Computed values

- α-cristobalite SiO2(101) with 4.9 single Si-OH groups per nm², etch step (*NH)3SiF + CH3F(g) → (*NH)2SiF2 + *NH(CH3) (CH3F breaking the Si-N back bond; NH in place of three of the site's O neighbours), cell area 1.63 nm²: HSE06-D3(BJ)//r²SCAN+rVV10 (remark: r2SCAN+rVV10 missed its lab check on barriers) activation energy Ea, referenced to the adsorbed state 2.91 eV, TS energy relative to separated reactants 2.56 eV, barrier height for the reverse reaction 3.02 eV
- β-Si3N4(0001) surface terminated with 6.0 OH nm⁻² and 6.0 NH nm⁻², reaction EtOH → OEt* + H* (by O-H scission, opening one of the surface's Si-N bonds; EtOH = ethanol), supercell area of 1.50 nm²: r²SCAN+rVV10 (remark: this method missed its lab check on barriers; the slab has a lower form) activation energy Ea referenced to the adsorbed state 2.33 eV, TS energy relative to separated reactants 1.54 eV
- Cl-terminated Si0.5Ge0.5(100)-(2×1) with one Cl per dimer atom, etch step (*Ge)2(*GeCl)SiCl + HCl(g) → (*Ge)2SiCl2 + *GeHCl (HCl breaking the Si-Ge dimer bond), Si center, neighbors before reaction Cl (2.04 Å), Ge (2.38 Å), Ge (2.39 Å) and Ge (2.46 Å), scission of the 2.46 Å bond, 1.22 nm² cell: RPBE//r²SCAN+rVV10 (remark: r2SCAN+rVV10 missed its lab check on barriers; one random arrangement of the alloy) forward barrier from the adsorbed state 2.20 eV, barrier height relative to the separated reactants 2.24 eV, backward barrier 1.44 eV, largest energy rise from any state to a later one on the reaction profile (overall barrier) 2.24 eV
- H-terminated Si(111) (one H per surface Si atom), etch step (*Si)SiHCl2 + HF(g) → *SiH + SiHCl2F(g) (HF breaking the last Si-Si back bond), in-plane cell area of 1.15 nm²: HSE06-D3(BJ)//r²SCAN+rVV10 with a ωB97M-V cluster correction (remark: r2SCAN+rVV10 missed its lab check on barriers) forward barrier from the adsorbed state 1.70 eV, barrier height relative to the separated reactants 1.51 eV, backward activation energy Ea,b (adsorbed products as reference) 2.83 eV
- amorphous Al2O3 with 7.2 OH per 100 Å² of surface, reaction CoCp(CO)2 → Co(CO)2* + C5H5* (CoCp(CO)2 = dicarbonyl(cyclopentadienyl)cobalt), supercell area of 1.11 nm²: ωB97M-V//r²SCAN+rVV10 (remark: r2SCAN+rVV10 missed its lab check on barriers; a higher saddle may lie on the way; includes a surface proton's move; one patch of a glass that a learned potential made; other bonds change too; the saddle covers only part of the step; the slab has a lower form) activation energy Ea referenced to the adsorbed state 2.08 eV
- bare (100) face of TiN, reaction MoOF4 → MoOF3* + F*, supercell area of 1.16 nm²: rev-vdW-DF2//r²SCAN+rVV10 (remark: r2SCAN+rVV10 missed its lab check on barriers) activation energy Ea referenced to the adsorbed state 0.91 eV, TS energy relative to separated reactants -3.25 eV
- amorphous HfO2 with 6.7 OH per 100 Å² of surface, reaction MoCl5 → MoCl4* + Cl* at a full inhibitor layer of bis(dimethylamino)dimethylsilane (bound by SiMe2(NMe2)2 + H* → SiC4H12N* + C2H7N; 1.7 per nm²), supercell area of 1.19 nm²: HSE06-D3(BJ)//r²SCAN+rVV10 (remark: not checked against measurements; a higher saddle may lie on the way; an unconfirmed saddle; its electronic state is in doubt; one patch of a glass that a learned potential made) activation energy Ea referenced to the adsorbed state 0.32 eV
- 4H-SiC(000-1) that is otherwise covered with H, reaction C2H4(g) → C2H4* (addition to dangling bonds; one C atom bonds to each site) at two neighbouring top atoms (bare C and bare C), surface supercell of 0.98 nm²: r²SCAN+rVV10 (remark: this method missed its lab check on barriers; a spin crossing wasn't calculated; a structure isn't fully relaxed; its electronic state is in doubt) Ea (relative to the adsorbed state) -0.01 eV, maximum uphill energy along the reaction pathway, from any state to any later one -0.01 eV
- amorphous sp²-BN, reaction B-N + NH3 → B-NH2 + H-N of one molecule with one B-N bond, for the bond with the lowest-lying transition state identified: PBE0-D3(BJ) on r²SCAN+rVV10 geometries (remark: barely checked against measurements; the glass is a bond-switching model; probably about 0.2 eV too low, to judge by coupled cluster on molecules) activation energy Ea from the lowest-energy pre-reaction state at the bond 0.25 eV
- a-Si:H (10% H, H12Si108 cell), reaction Si-H + HF → Si-F + H2 of one molecule with one Si-H bond, for a typical Si–H bond of 1.5 Å, d(Si–H) = 1.50 Å and d(Si–Si) = 2.30, 2.30, 2.36 Å at the attacked Si, departing H coordinated to 1 Si: r²SCAN+rVV10 (remark: barely checked against measurements; a learned potential made the glass; probably about 0.2 eV too low, to judge by coupled cluster on molecules) activation energy Ea from the lowest-energy pre-reaction state at the bond 1.61 eV
- bare Ru(0001), reaction BuCN → C5H8N* + H* (by C-H scission; BuCN = pentanenitrile), 1.01 nm² cell: r²SCAN+rVV10 (remark: this method missed its lab check on barriers) activation energy Ea referenced to the adsorbed state 0.75 eV, TS energy relative to separated reactants -1.73 eV
- amorphous TiO2 with 4.1 OH per 100 Å² of surface, reaction Ru(acac)3 → Ru(acac)2* + acac* (Ru(acac)3 = tris(acetylacetonato)ruthenium), supercell area of 1.46 nm²: optB88-vdW//r²SCAN+rVV10 (remark: r2SCAN+rVV10 missed its lab check on barriers; a lower, reacted state exists; one patch of a glass that a learned potential made) activation energy Ea referenced to the adsorbed state 1.43 eV